tetragonal LiOH(001)/cubic Cu₃TaS₄(100) junction / r²SCAN+rVV10 with HSE06 band edges / valence offset (film less substrate) -2.12 eV / conduction offset (film less substrate) 1.22 eV
α-V₂C(110) on top of monoclinic ZrS₃(001) / r²SCAN+rVV10 (remark: this method failed a lab check: work of separation) / work of separation 4.36 J/m²
tetragonal V₅Si₃(110) contact on zircon-type TbVO₄(100) / r²SCAN+rVV10 with HSE06 band edges (remark: this method failed a lab check: a barrier's change between two metals on one substrate; 4f levels left out) / electron barrier 0.40 eV / hole barrier 4.05 eV
a-SiO₂/largely crystalline HfO₂ with a dipole layer of mixed oxide, 50% Al plus 50% Ra / r2SCAN (remark: a learned potential made the glass) / threshold shift -0.494 V / added thickness 2.885 Å / energy per cation from its crystalline oxide -0.687 eV